Relaxed structures from a DFT study of the reaction Ge-O-H* + Zr(NMe2)4 → Ge-O-Zr(NMe2)3* + HNMe2 (next cycle's ligand exchange; following O-H* + GeCl4 → O-GeCl3* + HCl and then O-GeCl3* + H2O → O-GeCl2(OH)* + HCl and then O-GeCl2(OH)* + H2O → O-GeCl(OH)2* + HCl and then O-GeCl(OH)2* + H2O → O-Ge(OH)3* + HCl; the grafted Ge is bonded to one O of the surface) on α-cristobalite SiO2(101) with 4.9 single silanols per nm²

They can include metastable forms, forms that only their symmetry keeps from distorting, and reference structures, such as a clean host or a free molecule. Many lattices were held, and may come from another functional. Learned potentials proposed many of the starting structures, and made any amorphous part.

A slab (1 Ge, 18 H, 67 O and 32 Si atoms), relaxed in r2SCAN+rVV10 with the first 40 atoms held:
118
Lattice="12.8567 0 0 -2.0524 12.6918 0 0 0 30" pbc="T T F"
H 7.08 2.814 6
H 3.353 5.987 6
H -0.375 9.16 6
H 8.755 12.333 6
H 1.73 0.184 6.474
H 10.859 3.357 6.474
H 7.132 6.53 6.474
H 3.405 9.703 6.474
O 5.86 1.102 7.332
O 2.133 4.275 7.332
O 11.262 7.448 7.332
O 7.535 10.621 7.332
Si 6.589 2.542 7.355
Si 2.862 5.715 7.355
Si -0.866 8.888 7.355
Si 8.264 12.061 7.355
Si 2.254 0.294 7.843
O 9.266 0.518 7.774
Si 11.383 3.467 7.843
O 5.539 3.691 7.774
Si 7.656 6.64 7.843
O 1.812 6.864 7.774
Si 3.929 9.813 7.843
O 10.942 10.037 7.774
O 0 2.816 7.898
O 9.129 5.989 7.898
O 5.402 9.162 7.898
O 1.675 12.335 7.898
Si 5.232 0.017 8.345
O 2.383 1.84 8.29
Si 1.505 3.19 8.345
O 11.512 5.013 8.29
Si 10.634 6.363 8.345
O 7.785 8.186 8.29
Si 6.907 9.536 8.345
O 4.058 11.358 8.29
O 7.806 2.577 8.414
O 4.078 5.75 8.414
O 0.351 8.923 8.414
O 9.48 12.096 8.414
Si 5.384 4.897 8.845
Si 10.775 11.237 8.849
Si 9.105 1.719 8.852
O 10.41 2.671 8.867
O 6.682 5.855 8.863
Si 1.651 8.063 8.853
O 2.951 9.024 8.866
O -0.773 12.188 8.87
O 1.54 3.793 9.845
O 10.687 7.025 9.812
O 6.938 10.209 9.811
O 5.21 0.609 9.852
O 8.89 1.15 10.348
O 5.234 4.326 10.346
O 1.479 7.455 10.34
O 10.526 10.649 10.331
O 9.322 5.292 11.207
O 5.473 8.549 11.19
Si 4.63 0.448 11.349
Si 0.922 3.565 11.317
Si 10.045 6.74 11.257
Si 6.287 9.945 11.258
O 0.162 2.139 11.356
O 1.753 11.757 11.489
O -0.11 4.768 11.638
O 8.979 7.9 11.607
O 5.278 11.144 11.647
O 3.668 1.698 11.701
Si 11.074 10.792 11.845
Si 9.459 1.329 11.855
Si 5.773 4.592 11.851
Si 1.987 7.676 11.864
O -0.312 10.141 11.939
O 10.923 0.671 11.979
O 7.229 3.945 12.097
O 3.465 7.066 12.095
O 5.906 6.165 12.19
O 2.102 9.249 12.2
O 9.599 2.886 12.263
Si 5 7.495 12.331
O -1.627 12.342 12.277
O 5.86 0.499 12.402
Si 12.444 1.03 12.392
O 2.093 3.641 12.435
Si 8.784 4.276 12.356
O 11.212 6.789 12.376
O 7.46 9.924 12.37
Si 1.178 10.555 12.413
Si 8.759 9.035 12.742
Si 3.464 2.87 12.805
O 4.717 3.882 12.835
Si -0.334 5.92 12.756
O 0.952 6.897 12.836
O 10.053 10.004 12.828
Si 5.098 12.291 12.772
O 8.445 0.558 12.854
O 9.006 4.978 13.811
O 5.206 8.188 13.794
O 12.573 1.626 13.896
O 1.207 10.92 13.972
H 6.11 8.157 14.142
H 9.911 4.94 14.157
O -0.716 5.243 14.189
O 8.383 8.327 14.16
O 4.794 11.623 14.232
O 3.287 2.284 14.309
H 8.739 7.444 14.319
H 4.897 10.665 14.307
H 0.145 1.038 14.539
H -0.223 4.463 14.465
H 4.032 1.772 14.692
H 2.135 1.185 15.011
H 3.327 12.442 15.136
O 1.785 0.342 15.38
Ge 1.083 11.912 15.391
O 4.59 0.222 15.47
O 0.906 10.758 16.686
H 0.645 11.186 17.508

A slab (8 C, 1 Ge, 42 H, 4 N, 67 O, 32 Si and 1 Zr atoms), relaxed in r2SCAN+rVV10 with the first 40 atoms held:
155
Lattice="12.8567 0 0 -2.0524 12.6918 0 0 0 30" pbc="T T F"
H 7.08 2.814 6
H 3.353 5.987 6
H -0.375 9.16 6
H 8.755 12.333 6
H 1.73 0.184 6.474
H 10.859 3.357 6.474
H 7.132 6.53 6.474
H 3.405 9.703 6.474
O 5.86 1.102 7.332
O 2.133 4.275 7.332
O 11.262 7.448 7.332
O 7.535 10.621 7.332
Si 6.589 2.542 7.355
Si 2.862 5.715 7.355
Si -0.866 8.888 7.355
Si 8.264 12.061 7.355
Si 2.254 0.294 7.843
O 9.266 0.518 7.774
Si 11.383 3.467 7.843
O 5.539 3.691 7.774
Si 7.656 6.64 7.843
O 1.812 6.864 7.774
Si 3.929 9.813 7.843
O 10.942 10.037 7.774
O 0 2.816 7.898
O 9.129 5.989 7.898
O 5.402 9.162 7.898
O 1.675 12.335 7.898
Si 5.232 0.017 8.345
O 2.383 1.84 8.29
Si 1.505 3.19 8.345
O 11.512 5.013 8.29
Si 10.634 6.363 8.345
O 7.785 8.186 8.29
Si 6.907 9.536 8.345
O 4.058 11.358 8.29
O 7.806 2.577 8.414
O 4.078 5.75 8.414
O 0.351 8.923 8.414
O 9.48 12.096 8.414
Si 5.384 4.898 8.844
Si 9.105 1.719 8.852
O 10.411 2.671 8.868
O 6.682 5.856 8.864
Si 1.65 8.064 8.854
O 2.952 9.023 8.866
Si 10.775 11.236 8.851
O -0.773 12.187 8.871
O 1.566 3.795 9.838
O 10.687 7.022 9.815
O 6.942 10.201 9.817
O 5.189 0.595 9.859
O 5.24 4.33 10.345
O 1.468 7.469 10.345
O 10.525 10.653 10.335
O 8.882 1.161 10.352
O 9.303 5.29 11.199
O 5.449 8.561 11.19
O 0.176 2.118 11.315
Si 0.925 3.549 11.294
Si 10.041 6.729 11.256
Si 6.284 9.944 11.262
Si 4.627 0.446 11.367
O 1.769 11.747 11.547
O -0.133 4.74 11.576
O 8.982 7.894 11.607
O 5.289 11.153 11.649
O 3.668 1.698 11.724
Si 9.453 1.337 11.859
Si 5.765 4.608 11.851
Si 1.963 7.663 11.877
Si 11.068 10.799 11.851
O 10.92 0.686 11.967
O -0.319 10.151 11.954
O 7.216 3.958 12.12
O 3.447 7.061 12.095
O 5.902 6.183 12.185
O 9.587 2.893 12.275
Si 4.979 7.502 12.327
O 2.063 9.224 12.268
O -1.644 12.347 12.291
O 5.878 0.519 12.393
Si 12.441 1.042 12.378
O 2.073 3.64 12.432
Si 8.773 4.284 12.361
O 11.204 6.756 12.381
O 7.45 9.898 12.384
Si 1.163 10.555 12.471
Si -0.35 5.858 12.726
Si 8.762 9.024 12.747
Si 3.455 2.886 12.812
O 4.694 3.916 12.827
O 0.934 6.837 12.821
O 10.045 10.008 12.833
Si 5.102 12.3 12.775
O 8.454 0.559 12.866
O 9.012 5.003 13.808
O 5.173 8.194 13.793
O 12.555 1.674 13.868
O 1.16 10.913 14.03
H 9.921 4.947 14.142
O -0.728 5.107 14.126
H 6.071 8.166 14.154
O 8.434 8.302 14.171
O 4.789 11.626 14.23
O 3.289 2.338 14.325
H -0.339 4.237 14.285
H 8.708 7.378 14.254
H 4.838 10.663 14.29
H 0.198 1.125 14.501
H 4.007 1.773 14.699
H 2.13 1.241 14.912
H 3.27 12.484 15.119
O 1.734 0.407 15.254
H -0.379 7.429 15.292
O 4.538 0.283 15.428
H 1.254 6.744 15.427
Ge 1.021 11.965 15.438
H 1.027 8.491 15.496
C 0.588 7.529 15.814
H 4.281 8.14 16.363
H -1.395 10.163 16.749
H 4.361 10.563 16.767
O 0.772 11.029 16.828
H 10.619 7.986 17.053
H 11.836 5.942 17.283
H 3.146 7.149 17.304
N 0.448 7.466 17.254
C 3.783 8.036 17.342
H 9.322 9.181 17.323
H 0.646 5.377 17.46
C -0.042 6.197 17.722
C 10.287 8.807 17.69
N 3.001 9.208 17.673
N -1.544 9.855 17.708
C 3.832 10.389 17.722
H 3.238 11.284 17.931
Zr 0.955 9.306 17.96
H 4.57 7.853 18.091
H 9.906 11.417 18.1
H -1.235 11.824 18.359
H 4.613 10.313 18.498
C 10.872 11.039 18.46
H 10.139 8.418 18.7
H -0.15 6.21 18.81
H 10.769 10.778 19.515
N 0.869 9.427 20.021
H -1.093 8.67 20.104
H 2.825 10.117 20.336
C -0.303 9.03 20.77
C 1.935 9.845 20.907
H -0.719 9.858 21.369
H -0.072 8.212 21.472
H 1.641 10.713 21.518
H 2.217 9.039 21.605

A slab (8 C, 1 Ge, 42 H, 4 N, 67 O, 32 Si and 1 Zr atoms), relaxed in r2SCAN+rVV10 with the first 40 atoms held:
155
Lattice="12.8567 0 0 -2.0524 12.6918 0 0 0 30" pbc="T T F"
H 7.08 2.814 6
H 3.353 5.987 6
H -0.375 9.16 6
H 8.755 12.333 6
H 1.73 0.184 6.474
H 10.859 3.357 6.474
H 7.132 6.53 6.474
H 3.405 9.703 6.474
O 5.86 1.102 7.332
O 2.133 4.275 7.332
O 11.262 7.448 7.332
O 7.535 10.621 7.332
Si 6.589 2.542 7.355
Si 2.862 5.715 7.355
Si -0.866 8.888 7.355
Si 8.264 12.061 7.355
Si 2.254 0.294 7.843
O 9.266 0.518 7.774
Si 11.383 3.467 7.843
O 5.539 3.691 7.774
Si 7.656 6.64 7.843
O 1.812 6.864 7.774
Si 3.929 9.813 7.843
O 10.942 10.037 7.774
O 0 2.816 7.898
O 9.129 5.989 7.898
O 5.402 9.162 7.898
O 1.675 12.335 7.898
Si 5.232 0.017 8.345
O 2.383 1.84 8.29
Si 1.505 3.19 8.345
O 11.512 5.013 8.29
Si 10.634 6.363 8.345
O 7.785 8.186 8.29
Si 6.907 9.536 8.345
O 4.058 11.358 8.29
O 7.806 2.577 8.414
O 4.078 5.75 8.414
O 0.351 8.923 8.414
O 9.48 12.096 8.414
Si 9.104 1.72 8.847
O 10.409 2.671 8.867
Si 5.381 4.895 8.85
O 6.681 5.852 8.863
Si 1.649 8.061 8.855
O 2.951 9.021 8.867
Si 10.777 11.24 8.855
O -0.769 12.186 8.867
O 5.221 0.61 9.849
O 1.573 3.828 9.822
O 10.678 7.011 9.821
O 6.926 10.192 9.822
O 8.874 1.146 10.339
O 1.46 7.454 10.341
O 5.223 4.328 10.354
O 10.537 10.695 10.356
O 0.198 2.099 11.221
O 9.267 5.301 11.211
O 5.471 8.52 11.209
Si 4.629 0.424 11.339
Si 0.919 3.545 11.265
Si 10.033 6.727 11.265
Si 6.276 9.923 11.269
O 1.789 11.708 11.455
O -0.145 4.724 11.567
O 8.995 7.911 11.623
O 3.64 1.654 11.68
O 5.264 11.118 11.665
Si 9.449 1.332 11.839
Si 5.731 4.564 11.875
Si 1.945 7.641 11.877
Si 11.06 10.858 11.88
O 10.919 0.695 11.957
O -0.329 10.204 11.999
O 7.194 3.931 12.126
O 3.433 7.051 12.098
O 5.856 6.133 12.242
O 2.043 9.206 12.249
O 9.57 2.889 12.252
Si 4.966 7.476 12.349
O 5.855 0.489 12.399
Si 12.436 1.119 12.364
O 2.068 3.62 12.403
Si 8.749 4.275 12.36
O 11.195 6.732 12.391
O 7.449 9.911 12.383
Si 1.185 10.56 12.43
O -1.665 12.398 12.353
Si -0.357 5.831 12.732
O 8.447 0.547 12.843
Si 3.413 2.816 12.792
O 4.678 3.82 12.842
O 0.921 6.821 12.829
Si 8.765 9.046 12.753
O 10.037 10.041 12.842
Si 5.094 12.285 12.773
O -0.301 1.913 13.758
O 8.995 4.961 13.822
O 5.155 8.184 13.809
O 1.293 10.989 13.968
H -0.427 4.117 14.147
H 9.913 4.929 14.134
O -0.705 5.048 14.121
H 6.054 8.158 14.167
O 8.42 8.342 14.183
O 3.173 2.191 14.27
H 8.747 7.444 14.316
H 4.833 10.68 14.317
O 4.814 11.644 14.252
H 8.687 12.251 14.368
H 12.204 1.458 14.659
H 3.907 1.68 14.683
H 1.905 0.983 14.927
H 9.904 1.824 15.016
H 3.321 12.533 15.141
H 10.108 11.6 15.186
C 9.194 12.185 15.343
O 1.734 0.181 15.469
O 4.571 0.266 15.505
Ge 1.144 11.838 15.477
N 11.568 0.822 15.866
H 1.531 4.076 15.897
C 10.358 1.63 15.999
H 8.525 11.623 16.013
H 10.592 2.592 16.464
H -0.085 3.69 16.522
H 9.599 1.131 16.617
C 0.975 3.765 16.794
O 0.983 10.785 16.816
H 3.495 2.873 16.901
H 10.567 10.357 17.15
Zr 0.296 0.844 17.313
N 1.456 2.502 17.311
H 0.188 11.175 17.388
H 1.059 4.572 17.538
C 2.841 2.543 17.722
H 3.188 1.548 18.03
C 10.996 10.495 18.147
N -1.036 11.7 18.192
H -1.262 9.599 18.364
H 8.706 12.438 18.516
H 2.996 3.228 18.57
N 11.978 1.426 18.899
H 10.172 10.527 18.877
C 10.859 0.569 19.237
H 9.905 1.12 19.233
H 0.073 3.172 19.543
C -0.499 11.906 19.535
H 2.091 0.168 19.594
C 12.078 2.543 19.81
H 11.168 3.165 19.792
H 0.216 11.114 19.804
H 10.968 0.116 20.237
H -1.292 11.928 20.296
H 12.213 2.209 20.852

A slab (8 C, 1 Ge, 42 H, 4 N, 67 O, 32 Si and 1 Zr atoms), relaxed in r2SCAN+rVV10 with the first 40 atoms held:
155
Lattice="12.8567 0 0 -2.0524 12.6918 0 0 0 30" pbc="T T F"
H 7.08 2.814 6
H 3.353 5.987 6
H -0.375 9.16 6
H 8.755 12.333 6
H 1.73 0.184 6.474
H 10.859 3.357 6.474
H 7.132 6.53 6.474
H 3.405 9.703 6.474
O 5.86 1.102 7.332
O 2.133 4.275 7.332
O 11.262 7.448 7.332
O 7.535 10.621 7.332
Si 6.589 2.542 7.355
Si 2.862 5.715 7.355
Si -0.866 8.888 7.355
Si 8.264 12.061 7.355
Si 2.254 0.294 7.843
O 9.266 0.518 7.774
Si 11.383 3.467 7.843
O 5.539 3.691 7.774
Si 7.656 6.64 7.843
O 1.812 6.864 7.774
Si 3.929 9.813 7.843
O 10.942 10.037 7.774
O 0 2.816 7.898
O 9.129 5.989 7.898
O 5.402 9.162 7.898
O 1.675 12.335 7.898
Si 5.232 0.017 8.345
O 2.383 1.84 8.29
Si 1.505 3.19 8.345
O 11.512 5.013 8.29
Si 10.634 6.363 8.345
O 7.785 8.186 8.29
Si 6.907 9.536 8.345
O 4.058 11.358 8.29
O 7.806 2.577 8.414
O 4.078 5.75 8.414
O 0.351 8.923 8.414
O 9.48 12.096 8.414
Si 10.775 11.234 8.842
Si 9.109 1.72 8.854
O 10.41 2.677 8.867
Si 5.381 4.894 8.852
O 6.682 5.851 8.864
Si 1.651 8.065 8.852
O 2.954 9.021 8.866
O -0.778 12.19 8.871
O 5.224 0.658 9.833
O 1.51 3.815 9.83
O 10.688 7.016 9.818
O 6.924 10.195 9.82
O 1.466 7.477 10.345
O 10.522 10.599 10.305
O 8.952 1.151 10.362
O 5.212 4.329 10.355
O 9.272 5.305 11.202
O 5.488 8.524 11.227
Si 4.588 0.431 11.305
Si 0.898 3.602 11.304
Si 10.019 6.74 11.25
Si 6.275 9.937 11.27
O 1.734 11.714 11.273
O 0.113 2.183 11.357
O -0.133 4.808 11.628
O 8.961 7.916 11.579
O 3.603 1.646 11.708
O 5.263 11.131 11.659
Si 11.076 10.782 11.809
Si 9.447 1.356 11.892
Si 5.713 4.555 11.88
Si 1.964 7.71 11.87
O -0.316 10.133 11.954
O 7.189 3.939 12.115
O 3.431 7.08 12.107
O -1.632 12.35 12.149
O 10.912 0.73 12.161
O 5.84 6.125 12.249
O 2.095 9.277 12.222
O 9.565 2.917 12.293
Si 1.187 10.612 12.334
O 5.789 0.433 12.395
Si 12.486 1.04 12.395
O 2.088 3.682 12.384
Si 8.735 4.3 12.36
O 11.161 6.785 12.398
Si 4.969 7.48 12.362
O 7.459 9.94 12.378
Si 8.757 9.042 12.722
O 8.386 0.59 12.846
Si 3.388 2.816 12.827
O 4.683 3.792 12.85
Si -0.355 5.95 12.755
O 0.912 6.947 12.838
O 10.048 10.02 12.813
Si 5.059 12.283 12.78
O 8.962 5.025 13.809
O 5.151 8.177 13.825
O 1.309 11.232 13.793
O -0.062 1.509 13.923
H 9.873 4.998 14.138
O 8.423 8.323 14.148
O -0.707 5.273 14.199
H 8.695 7.4 14.236
H 6.054 8.192 14.172
O 3.041 2.268 14.289
H 4.672 10.698 14.308
O 4.868 11.642 14.266
H 0.653 0.995 14.376
H -0.1 4.604 14.532
H 7.721 12.104 14.715
H 3.608 1.634 14.79
H 9.149 11.066 14.922
H 11.755 0.667 15.194
H 11.109 9.711 15.227
H 5.006 0.011 15.393
Ge 0.865 11.756 15.41
C 8.473 11.757 15.432
O -0.763 12.345 15.493
O 4.14 0.341 15.681
H 9.704 1.59 15.933
H -0.83 8.385 15.947
N 11.305 0.191 15.984
C 11.199 9.09 16.125
H 10.273 8.501 16.218
H 7.966 11.232 16.244
O 1.211 10.45 16.514
C 10.432 1.177 16.642
H 1.389 1.893 16.894
H 0.34 10.21 16.929
H 11.039 1.992 17.046
N -1.419 9.911 17.305
Zr -1.916 11.947 17.307
H 9.903 0.696 17.464
H 2.883 1.74 17.814
C 1.786 1.724 17.902
H 8.804 9.844 18.06
N 1.311 0.463 18.444
H -0.389 8.438 18.427
H 1.482 2.572 18.535
C -1.271 9.094 18.497
H 10.709 8.449 18.659
H 7.52 10.897 18.691
C 8.567 10.576 18.839
N 9.489 11.693 18.804
H -1.153 9.725 19.382
H 2.91 0.137 19.788
C 1.812 0.209 19.776
H 10.187 0.316 19.787
H 11.898 0.792 19.842
H 8.598 10.053 19.808
C 9.168 12.627 19.864
H -0.648 11.964 20.166
H 1.525 1.013 20.473
H 9.249 12.152 20.856

A slab (8 C, 1 Ge, 42 H, 4 N, 67 O, 32 Si and 1 Zr atoms), relaxed in r2SCAN+rVV10 with the first 40 atoms held:
155
Lattice="12.8567 0 0 -2.0524 12.6918 0 0 0 30" pbc="T T F"
H 7.08 2.814 6
H 3.353 5.987 6
H -0.375 9.16 6
H 8.755 12.333 6
H 1.73 0.184 6.474
H 10.859 3.357 6.474
H 7.132 6.53 6.474
H 3.405 9.703 6.474
O 5.86 1.102 7.332
O 2.133 4.275 7.332
O 11.262 7.448 7.332
O 7.535 10.621 7.332
Si 6.589 2.542 7.355
Si 2.862 5.715 7.355
Si -0.866 8.888 7.355
Si 8.264 12.061 7.355
Si 2.254 0.294 7.843
O 9.266 0.518 7.774
Si 11.383 3.467 7.843
O 5.539 3.691 7.774
Si 7.656 6.64 7.843
O 1.812 6.864 7.774
Si 3.929 9.813 7.843
O 10.942 10.037 7.774
O 0 2.816 7.898
O 9.129 5.989 7.898
O 5.402 9.162 7.898
O 1.675 12.335 7.898
Si 5.232 0.017 8.345
O 2.383 1.84 8.29
Si 1.505 3.19 8.345
O 11.512 5.013 8.29
Si 10.634 6.363 8.345
O 7.785 8.186 8.29
Si 6.907 9.536 8.345
O 4.058 11.358 8.29
O 7.806 2.577 8.414
O 4.078 5.75 8.414
O 0.351 8.923 8.414
O 9.48 12.096 8.414
Si 5.382 4.897 8.845
Si 10.774 11.236 8.849
Si 9.107 1.718 8.854
O 10.408 2.675 8.866
O 6.682 5.854 8.863
Si 1.651 8.063 8.851
O 2.951 9.023 8.865
O -0.773 12.186 8.868
O 5.202 0.631 9.847
O 1.534 3.805 9.835
O 10.68 7.018 9.818
O 6.947 10.202 9.812
O 5.227 4.332 10.347
O 1.476 7.449 10.336
O 10.522 10.641 10.326
O 8.914 1.148 10.354
O 9.308 5.295 11.222
O 5.47 8.541 11.186
Si 6.282 9.938 11.249
Si 4.599 0.46 11.34
O 0.155 2.143 11.343
Si 0.917 3.568 11.306
Si 10.039 6.74 11.264
O 1.73 11.756 11.418
O -0.123 4.773 11.616
O 8.975 7.903 11.614
O 5.264 11.135 11.613
O 3.642 1.697 11.729
Si 11.068 10.804 11.84
Si 9.46 1.323 11.872
Si 5.744 4.594 11.857
Si 1.972 7.683 11.861
O -0.323 10.139 11.948
O 10.928 0.698 12.045
O 7.206 3.953 12.111
O 3.45 7.076 12.11
O 5.887 6.166 12.207
O 2.091 9.257 12.183
O 9.563 2.883 12.287
Si 4.986 7.499 12.334
O -1.624 12.352 12.252
O 5.833 0.475 12.398
Si 12.468 1.05 12.422
O 2.089 3.669 12.411
Si 8.762 4.279 12.364
O 11.199 6.78 12.391
O 7.445 9.923 12.373
Si 1.174 10.576 12.381
Si -0.338 5.909 12.748
Si 8.754 9.047 12.741
Si 5.075 12.27 12.745
O 8.425 0.536 12.843
O 4.701 3.883 12.846
O 0.933 6.908 12.835
O 10.043 10.018 12.825
Si 3.433 2.868 12.851
O 8.98 4.97 13.831
O 5.2 8.204 13.795
O -0.211 1.621 13.918
O 1.271 10.981 13.925
H 6.112 8.186 14.125
H 6.957 2.54 14.233
H 9.896 4.956 14.15
O -0.696 5.211 14.179
O 8.382 8.341 14.165
H 4.904 10.605 14.237
O 4.779 11.564 14.197
H 8.732 7.454 14.312
O 3.344 2.355 14.357
H -0.255 4.377 14.386
H 0.488 1.163 14.462
H 2.659 1.61 14.698
O 1.874 0.579 15.185
H 3.224 12.126 15.179
H 7.108 1.089 15.253
C 6.952 2.171 15.263
H 4.91 2.285 15.286
H 5.749 4.517 15.27
Ge 0.87 11.955 15.34
O 2.541 12.557 15.732
H 7.784 2.634 15.797
N 5.681 2.504 15.939
C 5.587 3.952 16.195
H 0.534 9.878 16.191
H 4.592 4.19 16.575
O 0.426 10.763 16.559
H 4.4 10.218 16.812
H 6.33 4.245 16.936
H 6.484 11.584 17.029
H 3.196 2.589 17.547
H 1.754 1.582 17.56
Zr 5.317 0.951 17.665
C 4.037 10.747 17.711
H 2.942 10.765 17.656
N 4.586 12.085 17.807
C 6.027 12.062 17.911
H 8.486 0.381 17.988
H 7.96 2.461 18.037
C 2.639 1.852 18.151
N 3.469 0.697 18.441
H 4.315 10.136 18.584
H 6.363 11.502 18.798
H -0.158 12.013 18.752
C 7.447 2.821 18.936
H 7.488 3.924 18.913
N 6.089 2.33 19.005
H 2.318 2.367 19.07
C 0.748 12.389 19.244
H 1.409 11.536 19.418
H 8.045 2.497 19.804
H 5.326 4.02 20.034
C 5.397 2.923 20.131
H 2.514 0.113 20.223
H 4.386 2.521 20.22
H 5.923 2.72 21.078

A slab (6 C, 1 Ge, 35 H, 3 N, 67 O, 32 Si and 1 Zr atoms), relaxed in r2SCAN+rVV10 with the first 40 atoms held:
145
Lattice="12.8567 0 0 -2.0524 12.6918 0 0 0 30" pbc="T T F"
H 7.08 2.814 6
H 3.353 5.987 6
H -0.375 9.16 6
H 8.755 12.333 6
H 1.73 0.184 6.474
H 10.859 3.357 6.474
H 7.132 6.53 6.474
H 3.405 9.703 6.474
O 5.86 1.102 7.332
O 2.133 4.275 7.332
O 11.262 7.448 7.332
O 7.535 10.621 7.332
Si 6.589 2.542 7.355
Si 2.862 5.715 7.355
Si -0.866 8.888 7.355
Si 8.264 12.061 7.355
Si 2.254 0.294 7.843
O 9.266 0.518 7.774
Si 11.383 3.467 7.843
O 5.539 3.691 7.774
Si 7.656 6.64 7.843
O 1.812 6.864 7.774
Si 3.929 9.813 7.843
O 10.942 10.037 7.774
O 0 2.816 7.898
O 9.129 5.989 7.898
O 5.402 9.162 7.898
O 1.675 12.335 7.898
Si 5.232 0.017 8.345
O 2.383 1.84 8.29
Si 1.505 3.19 8.345
O 11.512 5.013 8.29
Si 10.634 6.363 8.345
O 7.785 8.186 8.29
Si 6.907 9.536 8.345
O 4.058 11.358 8.29
O 7.806 2.577 8.414
O 4.078 5.75 8.414
O 0.351 8.923 8.414
O 9.48 12.096 8.414
Si 9.106 1.72 8.847
Si 5.383 4.897 8.849
Si 10.772 11.236 8.847
O 10.411 2.671 8.867
O 6.682 5.854 8.862
Si 1.65 8.064 8.854
O 2.951 9.023 8.866
O -0.773 12.185 8.87
O 1.548 3.792 9.845
O 10.692 7.029 9.811
O 6.945 10.207 9.812
O 5.208 0.59 9.861
O 8.889 1.147 10.339
O 1.476 7.462 10.345
O 10.491 10.644 10.319
O 5.239 4.334 10.355
O 9.36 5.262 11.185
O 5.514 8.514 11.18
Si 0.959 3.542 11.325
Si 10.066 6.717 11.256
Si 6.311 9.918 11.259
Si 4.657 0.424 11.371
O 0.226 2.103 11.361
O 1.79 11.731 11.538
O 8.986 7.858 11.627
O 3.698 1.668 11.735
O -0.094 4.724 11.659
O 5.283 11.097 11.662
Si 9.494 1.309 11.832
O -0.299 10.105 11.82
Si 11.085 10.762 11.816
O 10.961 0.659 11.915
Si 5.79 4.578 11.861
Si 1.994 7.661 11.868
O 7.256 3.939 12.079
O 3.478 7.055 12.068
O 5.915 6.147 12.227
O 2.101 9.225 12.248
O 9.621 2.862 12.262
Si 8.813 4.258 12.34
Si 5.01 7.48 12.327
O -1.604 12.304 12.272
O 5.91 0.476 12.399
Si 12.474 0.997 12.38
O 2.138 3.636 12.432
O 11.239 6.764 12.368
O 7.489 9.904 12.367
Si 1.15 10.525 12.409
Si 8.783 9.01 12.749
O 8.505 0.509 12.829
Si 3.492 2.846 12.835
Si -0.316 5.889 12.762
O 0.974 6.862 12.841
O 10.09 9.963 12.818
Si 5.144 12.272 12.762
O 4.754 3.85 12.851
O 9.038 4.974 13.788
O 5.179 8.207 13.78
O 12.542 1.574 13.892
O 1.004 10.856 13.968
H 9.941 4.928 14.141
O -0.707 5.231 14.202
H 6.072 8.19 14.156
O 8.409 8.325 14.178
H 4.858 10.599 14.245
O 4.919 11.567 14.236
O 3.293 2.274 14.336
H 8.743 7.433 14.335
H 0.154 1.001 14.527
H -0.229 4.443 14.482
H 3.972 1.648 14.697
H 9.488 1.863 14.904
H 2.067 1.189 15.043
H 7.374 3.225 14.957
O 1.698 0.33 15.345
O 4.533 0.165 15.353
Ge 1.021 11.919 15.36
H 9.496 0.291 15.714
C 9.136 1.322 15.796
H 6.687 10.64 15.821
N 7.697 1.36 15.915
C 7.178 2.716 15.912
H 6.092 2.719 16.071
H 5.986 9.08 16.307
Zr 4.267 12.604 16.369
H 0.879 9.938 16.47
C 6.191 10.112 16.642
H 9.628 1.782 16.669
H 7.624 3.328 16.712
O 0.918 10.859 16.751
N 4.98 10.787 17.062
H 6.918 10.034 17.466
H 3.439 0.985 17.653
H 4.075 9.045 17.859
N 5.46 0.634 18.091
C 4.346 10.071 18.156
C 4.134 1.027 18.496
H 3.432 10.581 18.472
H 7.419 0.463 18.86
H 4.119 2.058 18.887
H 5.015 9.99 19.027
C 6.413 0.769 19.178
H 3.734 0.375 19.29
H 6.484 1.809 19.535
H 6.141 0.139 20.041
